amorphous multicomponent oxide with In, Ga and Zn cations in a mole ratio of 2:1:3, Ga atom (bonded to 4 O; 3.04 Å from the defect) at interstitial H (charge -1; as H on metal; nearest metals Zn at 1.6 Å, Zn at 1.7 Å, Ga at 2.5 Å, Zn at 2.5 Å and Ga at 3.0 Å) | r2SCAN (remark: such values missed their lab check; a learned potential made the glass; usually not the lowest form at this charge) | ⁷¹Ga NMR quadrupolar coupling parameter C_Q 19.6 MHz | η (EFG) 0.88
amorphous In-Ga oxide (In:Ga = 1:2), Ga atom (bonded to 4 O; 3.84 Å from the defect) at an O vacancy holding one H (charge +1; as H on metal; the missing O was bonded to 3 Ga; nearest metals Ga at 1.6 Å, Ga at 2.8 Å, Ga at 2.9 Å, In at 3.1 Å and Ga at 3.5 Å) | r2SCAN (remark: such values missed their lab check; a learned potential made the glass) | ⁷¹Ga NMR quadrupolar coupling parameter C_Q 21.9 MHz | η (EFG) 0.74
amorphous multicomponent oxide with In, Ga and Zn cations in a mole ratio of 2:1:2, Ga atom (bonded to 4 O at 1.84 to 1.93 Å), quenched structure 5, no defects | HSE06 on r2SCAN geometries (remark: such values missed their lab check; a learned potential made the glass) | ⁷¹Ga NMR quadrupolar coupling parameter C_Q 17.9 MHz
amorphous Ga-Zn oxide (Ga:Zn = 1:1), Ga atom (bonded to 4 O; 2.81 Å from the defect) at interstitial H (charge -1; as a hydroxyl; nearest metals Zn at 2.4 Å, Zn at 2.5 Å, Ga at 2.6 Å, Ga at 2.8 Å and Zn at 3.0 Å) | HSE06 on r2SCAN geometries (remark: such values missed their lab check; a learned potential made the glass; metals trap two of the electrons; includes a lasting rearrangement of the glass) | ⁷¹Ga NMR quadrupolar coupling parameter C_Q 6.6 MHz
amorphous multicomponent oxide with In, Ga and Zn cations in a mole ratio of 3:2:1, Ga atom (bonded to 4 O at 1.82 to 1.83 Å), quenched structure 5, no defects | r2SCAN (remark: such values missed their lab check; a learned potential made the glass) | ⁷¹Ga NMR quadrupolar coupling parameter C_Q 7.9 MHz | η (EFG) 0.07
amorphous multicomponent oxide with In, Ga and Zn cations in a mole ratio of 1:2:1, Ga atom (bonded to 5 O; to 4 O without the defect; 3.47 Å from the defect) at an O vacancy (charge +2; the missing O was bonded to 2 In, 1 Ga and 1 Zn; nearest metals Ga at 2.1 Å, In at 2.3 Å, Zn at 2.6 Å, In at 3.1 Å and Zn at 3.3 Å) | LAK on r2SCAN geometries (remark: such values missed their lab check; a learned potential made the glass) | ⁷¹Ga NMR quadrupolar coupling parameter C_Q 14.3 MHz
a-GaZnO (Ga:Zn = 5:1), Ga atom (neighbours O at 1.83, 1.85 and 1.87 Å; H at 1.55 Å; nearest metal Ga at 3.08 Å; 1.55 Å from the defect) at an O vacancy holding one H (charge -1; as H on metal; the missing O was bonded to 3 Ga and 1 Zn; nearest metals Ga at 1.6 Å, Ga at 1.7 Å, Ga at 2.3 Å, Zn at 2.6 Å and Ga at 3.4 Å) | HSE06 on r2SCAN geometries (remark: such values missed their lab check; a learned potential made the glass; metals trap two of the electrons) | ⁷¹Ga NMR quadrupolar coupling parameter C_Q -22.7 MHz | η (EFG) 0.41
low-density a-InGaZnO₄ model with ρ = 5.24 g·cm⁻³, Ga atom (bonded to 4 O; 3.56 Å from the defect) at an O vacancy (charge +2; the missing O was bonded to 1 In, 1 Ga and 1 Zn; nearest metals Ga at 2.4 Å, In at 2.5 Å, Zn at 2.6 Å, Ga at 2.8 Å and Zn at 3.3 Å) | HSE06 on r2SCAN geometries (remark: such values missed their lab check; a learned potential made the glass) | ⁷¹Ga NMR quadrupolar coupling parameter C_Q 17.0 MHz